r²SCAN run on TaAu5 in C2/m, (110) surface, 11.1 Å film finished: N(E) within ~0.2 eV of EF = 0.449 states/eV per atom
GGA-PBEsol run on Co2PdNi in I-4m2, (100) surface, 3.6 Å film finished: N(E) within ~0.2 eV of EF = 1.362 states/eV per atom, largest on-site spin moment = 1.938 μ_B
vdW-DF3-opt2 run on Hf2PSe in R3m, (11-20) slab, 3.6 Å thick (remark: doubtful) finished: N(E) within ~0.2 eV of EF = 0.523 states/eV per atom
HSE run on V4Ru4Ir5 in I4/m, (100) surface, 14.5 Å film finished: N(E) within ~0.2 eV of EF = 0.641 states/eV per atom